Simulation summary

La7Pb3O2 in Cmmm
functional: r²SCAN
enthalpy of formation: -1.5 eV per atom

Ni₅IrIn₃Pb₃ in Pmm2, No. 25
functional: r²SCAN
enthalpy of formation: -0.1 eV per atom